α-cristobalite SiO2(101) with 4.9 single silanols per nm², band of the Hf-H stretch of HfH bonded to five C, N and O (one mode per cell) at the reacting site after the step O-Hf(C5H5)(NMe2)2* → O-HfH(C5H5)(NMe2)* + MeN=CH2 (earlier: HfCp(NMe2)3 binds at O-H and loses NMe2 as HNMe2), 1.6 nm² cell / r²SCAN+rVV10 (remark: the product may have lower forms) / bond length averaged over the stretching bonds 1.894 Å / bond-projected interatomic force constant in Cartesian coordinates 8.7 eV/Å²
otherwise H-passivated Si(001)-(2×1) surface, band of the antisymmetric Si-H stretch of SiH3 bonded to Ge (2 modes per cell) at the reacting site after the step SiH4(g) → SiH3* + H* (at the two atoms of one dimer (bare Si and bare Ge)), 2.4 nm² cell / rev-vdW-DF2 (remark: the product may have lower forms) / bond length averaged over the stretching bonds 1.496 Å
NH2/NH-terminated β-Si3N4(0001) (6.0 NH2 nm⁻², 6.0 NH nm⁻²), band of the N-H stretch of hydrogen-bonded NH2 bonded to two Si (the higher in wavenumber of 2 such; one mode per cell) at the reacting site after the step N-H* + MoCl5 → N-MoCl4* + HCl, 1.5 nm² cell / rev-vdW-DF2 (remark: the product may have lower forms) / bond length averaged over the stretching bonds 1.046 Å